DFT results

- WSTe [#12]: rev-vdW-DF2 (remark: doubtful: it includes the strain energy of another functional's geometry) formation enthalpy -0.27 eV per atom